| Formula | System | Theory | Remark | Mean polar displacement of Nb along a [Å] | Mean polar displacement of Nb along b [Å] | Mean polar displacement of Nb along c [Å] |
|---|---|---|---|---|---|---|
| perovskite phase of KNbO3 | (110) film at -2% biaxial strain, space group Amm2, pseudocubic axes a ≤ b | LDA | not checked against measurements | 0.106 | 0.106 | 0.000 |